Simulation summary

| crystal | space group | functional | magnetic moment per atom [μB per atom] |
|---|---|---|---|
| ScMgPtTl | F-43m, cubic | r2SCAN meta-GGA | 0.00 |